Compound & Case & Theory & Remark & Result \\
\hline
a free-standing (100) film of 8 cation layers cut from tetragonal (P42/nmc) Hf0.5Zr0.5O2 & indexed on a 3.6 × 3.6 × 5.2 Å cell, Hf and Zr in alternate planes, with 1 × (O replaced by NH) on each face per 37 Å² cell & one-shot HSE06 on r2SCAN+rVV10 orbitals and geometries & not checked against measurements; the film left that phase as it relaxed, and what it became depends on the search; sensitive to the arrangement of H; the k-mesh can miss a band edge & ionisation energy (mean of both faces) 5.92 eV; electron affinity χ (two-surface average) 1.15 eV; calculated band-gap energy (counting any surface states) 4.77 eV \\
unsupported 12-cation-layer (101) slab cleaved from ferroelectric o-HfO$_{2}$ (Pca21) & c as the polar axis, unpassivated & one-shot HSE06 on r2SCAN+rVV10 orbitals and geometries & not checked against measurements; it may have no barrier to the lower form; only metastable; the k-mesh can miss a band edge & ionization potential (IP) on the positive-polarization side 3.43 eV; ionization energy of the negative polar surface 7.54 eV; electron affinity (EA) on the face with positive polarisation charge 1.60 eV; electron affinity (EA) on the face with negative polarisation charge 5.71 eV; calculated band-gap energy (counting any surface states) 1.83 eV \\